Computed values

Compound	Symmetry	Theory	Remark	Mixing energy relative to FeCo2Ni5 and FeCo2Pd5 in the Pm structure [meV atom⁻¹]
FeCo2Ni2Pd3	Pm, no. 6	vdW-DF-cx	doubtful: it includes the strain energy of another functional's geometry	41.10